Calculated properties

| Compound | System | Theory | Remark | Result |
|---|---|---|---|---|
| Ru(acac)3 adsorbed on 4H-SiC(0001), with one OH on each top Si atom | molecularly adsorbed at 0.56 per nm² | HSE06-D3//r2SCAN+rVV10 | not checked against measurements; an idealized termination | adsorption energy (negative if bound) -0.73 eV |
| amorphous In-Ga-Zn oxide (In:Ga:Zn = 3:2:1) | O atom (bonded to 3 Ga; 2.93 Å from the defect) at an O vacancy (charge 0; the missing O was bonded to 2 In and 1 Ga; nearest metals In at 1.8 Å, In at 2.3 Å, Ga at 2.6 Å, Ga at 3.0 Å and Ga at 3.3 Å) | r2SCAN | such values missed their lab check; a learned potential made the glass; it may ionize in a larger cell | quadrupole coupling C_Q of ¹⁷O 4.28 MHz; field-gradient asymmetry η 0.46 |